{"compound": "Ac₃LuO₆", "space_group": "Cm, No. 8", "method": "PBEsol", "formation energy [eV per atom]": -3.36}
{"compound": "ordered MgTe₀.₂₅Se₀.₇₅", "space_group": "Pm3̄m, No. 221", "system": "(111) plane strained biaxially by -2%", "method": "HSE06", "calculated smallest direct gap [eV]": 1.929, "energy relative to the unstrained cell [meV/atom]": 7.455, "mean in-plane stress, positive in tension [GPa]": -2.806}
{"compound": "IrPt2Ag", "space_group": "Pmmm", "method": "HSE06", "transverse speed of sound in a polycrystal [km/s]": 2.065, "elastic Debye temperature [K]": 278.2}
{"compound": "ordered Sn₀.₆Ge₀.₂Si₀.₂", "space_group": "R3m, No. 160", "system": "shear strain of +1.8% between the [11̄00] and [0001] directions", "method": "MACE-MPA-0 (machine-learned potential)", "remark": "without LO-TO splitting", "highest zone-center phonon frequency [cm⁻¹]": 299}
{"compound": "Ti₃InN", "space_group": "Pmmm, No. 47", "method": "r2SCAN", "density [g/cm³]": 6.016, "mean distance to the nearest neighbour [Å]": 2.240, "lattice constant a [Å]": 3.103, "lattice constant b [Å]": 4.036, "lattice constant c [Å]": 6.004, "mean distance from the Ti site to its 2 nearest neighbours [Å]": 2.060, "observed": "Ti3InN (cubic, Pm-3m): density = 6.15 g/cm³ (X-ray density)"}
{"compound": "stannite Cu₂CdSnS₄", "method": "PBEsol+D3(BJ)", "remark": "without LO-TO splitting", "highest zone-center phonon frequency [cm⁻¹]": 360}
{"compound": "V₄AgCuC₂", "space_group": "P6̄m2, No. 187", "method": "r2SCAN", "resistivity from phonons at 300 K (in the basal plane) [μΩ cm]": 46.40, "resistivity from phonons at 300 K (along c) [μΩ cm]": 33.66, "electron-phonon coupling constant λ": 0.604, "electrons' mean free path at 300 K [nm]": 3.104}
{"compound": "WVTiC₃", "space_group": "P6̄, No. 174", "method": "HSE06", "density of states within about 0.2 eV of the Fermi level [states/eV per atom]": 0.185, "spin polarisation near the Fermi level [%]": 12.10, "shear modulus (Hill average) [GPa]": 180.2, "Young's modulus (Hill average) [GPa]": 447.4, "elastic constant C11 [GPa]": 531.3, "elastic constant C12 [GPa]": 135.6}
{"compound": "Ga₂Se₂Te", "space_group": "I4₁md, No. 109", "system": "under uniaxial strain of -3% in the [001] direction, other dimensions fixed", "method": "r2SCAN", "mean distance to the nearest neighbour [Å]": 2.439, "shortest distance from Se to its first shell of neighbours [Å]": 2.406, "longest distance from Se to its first shell of neighbours [Å]": 2.466}
{"compound": "In2Al4P3As3", "space_group": "P3m1", "method": "PBE0", "calculated band gap [eV]": 2.10}
{"compound": "AgZn2", "space_group": "P-3m1", "method": "AM05", "density of states within about 0.2 eV of the Fermi level [states/eV per atom]": 0.238, "mean Fermi velocity [10⁵ m/s]": 12.40, "elastic constant C12 [GPa]": 91.09, "elastic constant C13 [GPa]": 71.10}
{"compound": "LiNbO3-type LiTaO₃", "system": "(0001) plane strained biaxially by +1.5%", "method": "WC", "calculated band gap [eV]": 3.76, "observed": "unstrained LiTaO3 (R3c): band gap = 4.8 eV"}